Simulation summary

We ran PBEsol on KAlMo2O8 (potassium aluminum molybdate) [P-3m1, no. 164] (under 4.5 GPa) and found that its lowest zone-centre optic mode frequency (negative when imaginary) is -67.90 1/cm, its average electronic part of the relative permittivity is 3.315, its n_∞ (orientational average) is 1.821 and its refractive index difference n_e − n_o is -0.046. We ran PBEsol on a nanosheet of InSbSe2Te (biaxially strained in plane by +1%) (remark: without LO-TO splitting) and found that its top zone-centre optical mode is 187 1/cm. We ran PBEsol on AgAlLa2 [P4/mmm, no. 123] (under 6 GPa) (remark: doubtful: the average over energy may be far from the value at the Fermi level itself, and can even change the other way) and found that its density of states N(E) averaged over approximately E_F ± 0.2 eV is 0.843 states/eV per atom. We ran rev-vdW-DF2 on IrOS [P3m1, no. 156] and found that its lowest zone-centre optic mode frequency (negative when imaginary) is 291.6 1/cm.